crystal; symmetry; case; theory; remark; result
HfRh2Zn; No. 123; neutral Hf-site vacancy (V(Hf)), 32-atom simulation cell; HSE; -; density of states within about 0.4 eV of the Fermi level 0.231 states/eV per atom
VCoAs; No. 62; Ti dopant on a vanadium site (Ti(V)), 1 out of 8; GGA-PBEsol; -; "density of states within about 0.4 eV of the Fermi level 0.879 states/eV per atom; spin polarisation near the Fermi level 18.45 %; net spin moment of the cell 5.301 μB; largest spin moment on one atom 0.657 μB"
La2Fe2Al2C; No. 12; K dopant on a La site (K(La)), 1 out of 8; HSE; -; density of states within about 0.4 eV of the Fermi level 0.388 states/eV per atom
CaFeSn3; I4mm; -; r²SCAN; -; "density of states within about 0.4 eV of the Fermi level 0.553 states/eV per atom; spin polarisation near the Fermi level -37.12 %; largest spin moment on one atom 2.238 μB"
MgZrRh; No. 62; Pd dopant on a Rh site (Pd(Rh)), 1 out of 8; BEEF-vdW; -; density of states within about 0.4 eV of the Fermi level 0.636 states/eV per atom
WMoPtAl9; No. 149; neutral Al-site vacancy (V(Al)) (site 2 of 4), 36-atom simulation cell; r²SCAN; -; density of states within about 0.4 eV of the Fermi level 0.435 states/eV per atom
SrCa3Pt; No. 221; Ag dopant on a Pt site (Ag(Pt)), 25% Ag-doped; v2-sregTM; -; density of states within about 0.4 eV of the Fermi level 0.760 states/eV per atom
tI32-BaGe3; -; La dopant on a Ba site (La(Ba)) (12-fold site), 1 out of 8; HSEsol; -; density of states within about 0.4 eV of the Fermi level 0.330 states/eV per atom
lanthanum titanium trioxide (LaTiO3); No. 167; -; HSE; -; density of states within about 0.4 eV of the Fermi level 0.348 states/eV per atom
MnPd3Al4; No. 123; Re dopant on a Mn site (Re(Mn)), 1 out of 4; BEEF-vdW; -; "density of states within about 0.4 eV of the Fermi level 0.436 states/eV per atom; spin polarisation near the Fermi level -24.43 %; net spin moment of the cell 5.427 μB; largest spin moment on one atom 2.350 μB"
Mn3Si; Fm-3m; Ir substituting for Mn (next to 8 Mn), 8.33% Ir; v2-sregTM; doubtful; "density of states within about 0.4 eV of the Fermi level 0.670 states/eV per atom; spin polarisation near the Fermi level 65.28 %; net spin moment of the cell 2.012 μB; largest spin moment on one atom 2.419 μB"
Hf2BC3; No. 44; -; mBEEF; -; density of states within about 0.4 eV of the Fermi level 0.284 states/eV per atom
Co2HfSi2; No. 139; Cu dopant on a Co site (Cu(Co)), 1 out of 10; vdW-DF2; -; density of states within about 0.4 eV of the Fermi level 0.647 states/eV per atom
In3Al5N6P2; P3m1; Zn substituting for Al (site 2 of 5), 1 in 15; rev-vdW-DF2; -; density of states within about 0.4 eV of the Fermi level 0.077 states/eV per atom
Mg4RhGa; No. 140; neutral Mg-site vacancy (V(Mg)), 24-atom simulation cell; GGA-PBEsol; -; density of states within about 0.4 eV of the Fermi level 0.414 states/eV per atom
MoSi2-type Cr2Al; -; -; HSE; -; density of states within about 0.4 eV of the Fermi level 0.464 states/eV per atom
Sc3Cu2Ga9; No. 12; -; HSE; -; density of states within about 0.4 eV of the Fermi level 0.283 states/eV per atom
Mo8P5; Pm; neutral Mo vacancy (site 3 of 8), 26-atom cell; GGA-PBEsol; -; density of states within about 0.4 eV of the Fermi level 0.613 states/eV per atom
Ag2AlTe3; No. 9; Cl dopant on a Te site (Cl(Te)) (site 3 of 3), 1 out of 18; r2SCAN+SOC; -; density of states within about 0.4 eV of the Fermi level 0.425 states/eV per atom
ScNiSn; No. 62; -; GGA-PBEsol; -; density of states within about 0.4 eV of the Fermi level 0.567 states/eV per atom
LuScMn4C4; No. 22; -; HSE12s; -; density of states within about 0.4 eV of the Fermi level 0.199 states/eV per atom
Pd5Au2Cu; No. 55; neutral antisite Au on the Cu sublattice (Au(Cu)), 32-atom simulation cell; HSE; -; density of states within about 0.4 eV of the Fermi level 0.569 states/eV per atom
Hf4Ir3Zn; No. 139; neutral antisite Ir on the Zn sublattice (Ir(Zn)), 32-atom simulation cell; GGA-PBEsol; -; density of states within about 0.4 eV of the Fermi level 0.640 states/eV per atom
L10 NbIr; -; -; HLE17; -; density of states within about 0.4 eV of the Fermi level 0.886 states/eV per atom
ThPtAl; No. 157; neutral Pt-site vacancy (V(Pt)) (9-fold site), 54-atom simulation cell; r²SCAN; -; density of states within about 0.4 eV of the Fermi level 0.477 states/eV per atom
copper germanium sulfide (Cu2GeS3); No. 44; Na dopant on a Ge site (Na(Ge)), 1 out of 5; r²SCAN; -; density of states within about 0.4 eV of the Fermi level 0.398 states/eV per atom
Ga3Al5N7As; No. 8; neutral Li interstitial (Li(i)), 32-atom simulation cell; BLYP; doubtful: the cell may not be fully relaxed; density of states within about 0.4 eV of the Fermi level 0.099 states/eV per atom
Sc3RhPt3; No. 148; Zr dopant on a Sc site (Zr(Sc)), 16.7% Zr-doped; OFR2; -; density of states within about 0.4 eV of the Fermi level 0.505 states/eV per atom
ZrNbMn4; No. 216; neutral Nb-site vacancy (V(Nb)), 24-atom simulation cell; HSE; -; "density of states within about 0.4 eV of the Fermi level 0.485 states/eV per atom; spin polarisation near the Fermi level -9.00 %; net spin moment of the cell 44.23 μB; largest spin moment on one atom 3.492 μB"
ZrTi3Pd12; P-3m1; -; HSE; -; "density of states within about 0.4 eV of the Fermi level 0.256 states/eV per atom; energy of mixing from TiPd3 and ZrPd3 in the P63/mmc structure 8.199 meV/atom"
MgIr4NiGa2; No. 123; neutral Ir-site vacancy (V(Ir)), 32-atom simulation cell; OFR2; -; "density of states within about 0.4 eV of the Fermi level 0.571 states/eV per atom; spin polarisation near the Fermi level -6.81 %; net spin moment of the cell 5.364 μB; largest spin moment on one atom 0.796 μB"
TiV5Sb2; No. 115; neutral antisite Ti on the vanadium sublattice (Ti(V)) (site 1 of 2), 32-atom simulation cell; DFT-LDA; -; density of states within about 0.4 eV of the Fermi level 1.185 states/eV per atom